compound & symmetry & functional & result \\
\hline
orthorhombic Cs$_{3}$Au$_{2}$I & Immm & MN12-SX & calculated lowest direct bandgap 2.875 eV \\
rhombohedral PbSi$_{3}$CGe$_{3}$ & R3m & PBEsol & min. optical phonon freq. at Γ (imag. as negative) 48.51 cm⁻¹ \\